Computed values

subsurface interstitial N under the Al-terminated NiAl(100) surface, 1.5 N atoms/nm², most stable site 2.15 to 4.3 Å deep; rev-vdW-DF2; wavenumber ν̃ of the lowest of three localised nitrogen vibrations in a static lattice: 420 cm-1; middle of three vibrational eigenfrequencies with only the N atom free to move: 447 cm-1; highest of three vibrational eigenfrequencies with only the N atom free to move: 660 cm-1
interstitial N just below the surface of Mo/Si-terminated tetragonal MoSi$_2$(110), adsorbate density 9.3 N nm⁻² (5/cell), lowest-energy position of the weakest-bound atom for depths from 2.15 to 4.3 Å, remaining adsorbates on the surface; rev-vdW-DF2 (remark: the layer reconstructs the surface, and other reconstructions may be lower); wavenumber ν̃ of the lowest of three localised nitrogen vibrations in a static lattice: 454 cm-1; middle of three vibrational eigenfrequencies with only the N atom free to move: 559 cm-1; highest of three vibrational eigenfrequencies with only the N atom free to move: 686 cm-1
interstitial nitrogen impurity just beneath the (100) face of tungsten, 1.2 N atoms/nm², lowest-energy site 2.15–4.3 Å below the surface; rev-vdW-DF2; wavenumber ν̃ of the lowest of three localised nitrogen vibrations in a static lattice: 429 cm-1; middle of three vibrational eigenfrequencies with only the N atom free to move: 432 cm-1; highest of three vibrational eigenfrequencies with only the N atom free to move: 904 cm-1
the transition state for diffusion of N into the Al-terminated Al3Ti(110) surface, the most weakly bound atom of an adsorbed layer of 10.0 N atoms/nm² (7 per cell), with the others left on the surface, between its most stable site on the surface and that up to 2.15 Å deep; rev-vdW-DF2 (remark: the layer reconstructs the surface, and other reconstructions may be lower; the highest saddle may be that of a move along the surface; the saddle leads to a state with a displaced host atom); lower frequency of the two N modes orthogonal to the reaction coordinate in a rigid host: 262 cm-1; larger of the two nitrogen normal-mode frequencies transverse to the reaction path with the host immobilized: 816 cm-1
transition state for N penetration into the Sc-terminated ScSi(010) surface, axes c < a < b, the most weakly bound atom of an adsorbed layer of 5.2 N atoms/nm² (3 per cell), with the others left on the surface, between its most stable site up to 2.15 Å deep and that 2.15 to 4.3 Å deep; rev-vdW-DF2; lower frequency of the two N modes orthogonal to the reaction coordinate in a rigid host: 569 cm-1; larger of the two nitrogen normal-mode frequencies transverse to the reaction path with the host immobilized: 589 cm-1
atomic nitrogen occupying a subsurface interstice of silicon/titanium-terminated TiSi(210), axes b < c < a, the most weakly bound atom of an adsorbed layer of 5.1 N atoms/nm² (5 per cell), with the others left on the surface, most stable site up to 2.15 Å deep; rev-vdW-DF2; wavenumber ν̃ of the lowest of three localised nitrogen vibrations in a static lattice: 395 cm-1; middle of three vibrational eigenfrequencies with only the N atom free to move: 451 cm-1; highest of three vibrational eigenfrequencies with only the N atom free to move: 611 cm-1
the transition state for diffusion of N into the Mo(111) surface, the most weakly bound atom of an adsorbed layer of 9.7 N atoms/nm² (5 per cell), with the others left on the surface, between its most stable site on the surface and that up to 2.15 Å deep; rev-vdW-DF2 (remark: the layer reconstructs the surface, and other reconstructions may be lower; a whole plane shifted sideways, so it may depend on the slab's size; rough, as the saddle is mainly a motion of other atoms; the saddle leads to a state with another adatom moved); lower frequency of the two N modes orthogonal to the reaction coordinate in a rigid host: 456 cm-1; larger of the two nitrogen normal-mode frequencies transverse to the reaction path with the host immobilized: 585 cm-1
transition state for diffusion of N into the Al-terminated γ-TiAl(110) surface, indices of the four-atom cell, the most weakly bound atom of an adsorbed layer of 4.4 N atoms/nm² (3 per cell), with the others left on the surface, between its most stable site on the surface and that up to 2.15 Å deep; rev-vdW-DF2; lower frequency of the two N modes orthogonal to the reaction coordinate in a rigid host: 380 cm-1; larger of the two nitrogen normal-mode frequencies transverse to the reaction path with the host immobilized: 648 cm-1